Compound, System, Functional, Remark, Result
Si(001)/SiO2 interface, "Si dangling bond (backed by three Si, a model of the Pb1 centre) with As in place of the Si near the interface, located in Si, interface 2 at a distance of 0.7 Å", HSE06, one site in one model, "spin-only total magnetic moment of the supercell, charge state 0 0.00 Bohr magnetons; As–Si bond length, the shortest bond of the As atom, in charge state 0 2.393 angstrom; IAO partial charge on As (charge state 0) -0.25 e"
one Al atom on free-standing monolayer 1T-SnS2 with one S vacancy in the upper face, where it lands from above, r2SCAN+rVV10, -, net spin moment 1 Bohr magnetons
near-interface oxygen vacancy in a-Al2O3/a-InGaZnO4, "interface 1, depth 3.8 Å into a-InGaZnO4, 3 gallium neighbors", HSE06, one site in one model, "spin-only total magnetic moment of the supercell, charge state +2 0.00 Bohr magnetons; nearest Ga–Ga spacing across the vacancy for q = +2 3.30 angstrom"
a Si vacancy with added H near the interface of SiO2 on the polar faces of 4H-SiC, "3.2 Å into the 4H-SiC from interface 1, the Si face, (0001), of 4H-SiC against SiO2", HSE06, one site in one model; the defect moves or rebonds away from this site, "spin-only total magnetic moment of the supercell, charge state +1 0.00 Bohr magnetons; H–C bond length, the shortest bond of the H atom, in charge state +1 1.084 angstrom; IAO partial charge on H (charge state +1) 0.13 e"
one extra Mo atom in amorphous SiC:H containing 42% H, "q = 0, cell-to-cell mean", r²SCAN, the glass is a bond-switching model; a saddle is unconfirmed, "total spin moment at the transition state (TS) of the hop 0 Bohr magnetons; first-neighbor distance of Mo at the saddle point for migration 1.82 angstrom; E_strain(TS) of the amorphous host, migration 5.27 eV"
a vacancy of Te beside a vacancy of Te across the layer in free-standing monolayer 2H-WTe2, -, HSE06, "such sites, shapes and spins missed their lab check", N_↑ − N_↓ (q = 0) 0.0 Bohr magnetons; N_↑ − N_↓ (q = -1) 1 Bohr magnetons; N_↑ − N_↓ (q = -2) 0.0 Bohr magnetons
substitutional Ge on the Mo site in freestanding 2H-MoSe2 monolayer, -, HSE06, "the spin is unsure; may be a broken-symmetry spin state; such sites, shapes and spins missed their lab check", N_↑ − N_↓ (q = +1) 1 Bohr magnetons
interstitial hydrogen near the interface between amorphous Al2O3 and the underlying amorphous SiO2, "3.5 Å from interface 2 in a-SiO2, bonded to 1 O for q = +1 and to 2 Al for q = -1", HSE06, one site in one model; its depth differs with its charge, "spin-only total magnetic moment of the supercell, charge state +1 0.00 Bohr magnetons; H–O bond length, the shortest bond of the H atom, in charge state +1 1.022 angstrom; IAO partial charge on H (charge state +1) 0.38 e"
an O vacancy with added Cl near the interface of amorphous SiO2 on amorphous InGaZnO4 (model 2), 3.2 Å into the amorphous InGaZnO4 from interface 1, HSE06, one site in one model, "spin-only total magnetic moment of the supercell, charge state +1 0.00 Bohr magnetons; Cl–Ga bond length, the shortest bond of the Cl atom, in charge state +1 2.254 angstrom; IAO partial charge on Cl (charge state +1) -0.29 e"
"As dangling bond (backed by one Al, one Ga and one In) with added OH near the interface of Al2O3 on As-terminated In0.5Ga0.5As(001)", "within In0.5Ga0.5As at 0.8 Å from interface 2, formed by Al2O3 and the lower In0.5Ga0.5As(001) surface terminated by arsenic", HSE06, one site in one model; the passivant also bonds to other atoms, "spin-only total magnetic moment of the supercell, charge state 0 0.00 Bohr magnetons"
missing germanium atom near the interface of pseudomorphic Si0.5Ge0.5 on Si(001), "4.9 Å into Si0.5Ge0.5 from interface 1, local environment 2 Ge + 2 Si", HSE06, one site in one model, "spin-only total magnetic moment of the supercell, charge state -1 1 Bohr magnetons; minimum Si-Ge distance across the vacancy (q = -1) 2.77 angstrom; largest Hirshfeld atomic magnetic moment, on Si, in charge state -1 0.26 Bohr magnetons"
"V_O plus 2 N replacing 2 neighboring O, near the a-HfO2/a-InGa3Zn2O8 heterointerface", 0.2 angstroms inside the HfO2 (amorphous) from interface 1, HSE06, one site in one model, "spin-only total magnetic moment of the supercell, charge state 0 0.00 Bohr magnetons"
Nb_W with an adjacent Se vacancy in freestanding single-layer 2H-WSe2, -, HSE06, "such sites, shapes and spins missed their lab check", "N_↑ − N_↓ (q = -1) 0.0 Bohr magnetons; nearest-neighbour Nb–Se distance in charge state -1 2.55 angstrom; Nb Bader charge, charge state -1 1.39 e"
CN at an sulfur site in freestanding monolayer 2H-MoS2, -, HSE06, "such sites, shapes and spins missed their lab check", N_↑ − N_↓ (q = +1) 0.0 Bohr magnetons; N_↑ − N_↓ (q = 0) 1 Bohr magnetons; N_↑ − N_↓ (q = -1) 2 Bohr magnetons
Zn_Sn substitutional impurity in free-standing monolayer SnSe with a puckered honeycomb lattice, -, HSE06, "such sites, shapes and spins missed their lab check", "N_↑ − N_↓ (q = +2) 0.0 Bohr magnetons; nearest-neighbour Zn–Se distance in charge state +2 2.49 angstrom; Zn Bader charge, charge state +2 0.84 e; N_↑ − N_↓ (q = 0) 0.0 Bohr magnetons; nearest-neighbour Zn–Se distance in charge state 0 2.38 angstrom; Zn Bader charge, charge state 0 0.80 e"
N_S defect in freestanding single-layer 2H-WS2 at +4% biaxial strain, -, HSE06, "such sites, shapes and spins missed their lab check", "N_↑ − N_↓ (q = +1) 0.0 Bohr magnetons; nearest-neighbour N–W distance in charge state +1 2.01 angstrom; N Bader charge, charge state +1 -1.28 e; N_↑ − N_↓ (q = 0) 1 Bohr magnetons; nearest-neighbour N–W distance in charge state 0 2.02 angstrom; N Bader charge, charge state 0 -1.28 e"
an O vacancy with added H near the interface of amorphous HfO2 on amorphous InGaZn4O7, 2.7 Å into the amorphous InGaZn4O7 from interface 1, HSE06, one site in one model, "spin-only total magnetic moment of the supercell, charge state +1 0.00 Bohr magnetons; H–Zn bond length, the shortest bond of the H atom, in charge state +1 1.739 angstrom; IAO partial charge on H (charge state +1) -0.58 e"
"V_O plus 2 N replacing 2 neighboring O, near the a-Al2O3/a-InGa3Zn2O8 heterointerface", 0.7 angstroms inside the Al2O3 (amorphous) from interface 1, HSE06, one site in one model, "spin-only total magnetic moment of the supercell, charge state +1 1 Bohr magnetons; largest Hirshfeld atomic magnetic moment, on N, in charge state +1 0.74 Bohr magnetons"
O vacancy near the HfO2-on-Si(001) interface after H addition to the defect, "0.3 Å into the amorphous HfO2 from interface 1, the upper (001) face of Si against HfO2", HSE06, one site in one model; the passivant doesn't stay bonded at the defect; its depth differs with its charge, "spin-only total magnetic moment of the supercell, charge state +1 0.00 Bohr magnetons; H–O bond length, the shortest bond of the H atom, in charge state +1 0.962 angstrom; IAO partial charge on H (charge state +1) 0.38 e"
amorphous LaAlO3 with one added Al atom, "q = +1, cell-to-cell mean", r²SCAN, a learned potential made the glass, net magnetic moment (spin) before the hop 0 Bohr magnetons; d_NN(Al) in the initial state of migration 1.75 angstrom; initial-state strain energy of the glass matrix for migration 6.10 eV
"vacant O site with hydrogen introduced, located close to where amorphous Al2O3 meets the (001) face of bixbyite In2O3", "4.7 Å from interface 1, on the bixbyite In2O3 side", HSE06, one site in one model, "spin-only total magnetic moment of the supercell, charge state +1 0.00 Bohr magnetons; H–In bond length, the shortest bond of the H atom, in charge state +1 2.101 angstrom; IAO partial charge on H (charge state +1) -0.24 e"
Si dangling-bond center (•Si≡N3) with its Si replaced by P near the interface between SiO2 and the underlying Si3N4, 2.0 angstroms inside the Si3N4 (amorphous) from interface 1, HSE06, one site in one model, "spin-only total magnetic moment of the supercell, charge state +1 1 Bohr magnetons; P–N bond length, the shortest bond of the P atom, in charge state +1 1.623 angstrom; IAO partial charge on P (charge state +1) 1.42 e; largest Hirshfeld atomic magnetic moment, on P, in charge state +1 0.55 Bohr magnetons"
Pd_Se in a penta-PdSe2 single layer without substrate, -, HSE06, "such sites, shapes and spins missed their lab check", N_↑ − N_↓ (q = 0) 0.0 Bohr magnetons; N_↑ − N_↓ (q = -1) 1 Bohr magnetons
interstitial Na in a-Si:H with 10 at.% H, "q = +1, cell-to-cell mean", r²SCAN, a learned potential made the glass, net magnetic moment (spin) before the hop 0 Bohr magnetons; d_NN(Na) in the initial state of migration 2.28 angstrom; initial-state strain energy of the glass matrix for migration -0.30 eV
O vacancy with added H near the amorphous Al2O3/amorphous In3GaZn2O8 interface, 1.3 angstroms inside the Al2O3 (amorphous) from interface 1, HSE06, one site in one model; the passivant doesn't stay bonded at the defect; its depth differs with its charge, "spin-only total magnetic moment of the supercell, charge state +3 0.00 Bohr magnetons; H–O bond length, the shortest bond of the H atom, in charge state +3 0.963 angstrom; IAO partial charge on H (charge state +3) 0.42 e"
interstitial H near the interface of SiO2 on the polar faces of GaN, "3.9 Å into the amorphous SiO2 from interface 2, the N face, (000-1), of GaN against SiO2, bonded to 1 O at charge +1, bonded to 1 Ga at charge -1", HSE06, one site in one model, "spin-only total magnetic moment of the supercell, charge state 0 1 Bohr magnetons; IAO partial charge on H (charge state 0) 0.05 e; largest Hirshfeld atomic magnetic moment, on H, in charge state 0 0.82 Bohr magnetons"
substitutional Ti on an Zn site with added H near the amorphous Al2O3/amorphous InGaZn4O7 interface, 2.3 angstroms inside the InGaZn4O7 (amorphous) from interface 1, HSE06, one site in one model, "spin-only total magnetic moment of the supercell, charge state +3 0.00 Bohr magnetons"
O vacancy with added N near the amorphous HfO2/amorphous In2O3 interface, 0.0 angstroms inside the HfO2 (amorphous) from interface 1, HSE06, one site in one model, "spin-only total magnetic moment of the supercell, charge state +1 0.00 Bohr magnetons; N–O bond length, the shortest bond of the N atom, in charge state +1 1.478 angstrom; IAO partial charge on N (charge state +1) -0.58 e"
In_N in free-standing monolayer h-BN, -, HSE06, "such sites, shapes and spins missed their lab check", "N_↑ − N_↓ (q = -1) 1 Bohr magnetons; nearest-neighbour In–B distance in charge state -1 2.40 angstrom; In Bader charge, charge state -1 0.09 e"
substitutional P on the Te site in freestanding 2H-MoTe2 monolayer, -, HSE06, "such sites, shapes and spins missed their lab check", "N_↑ − N_↓ (q = -1) 0.0 Bohr magnetons; nearest-neighbour P–Mo distance in charge state -1 2.43 angstrom; P Bader charge, charge state -1 -0.62 e"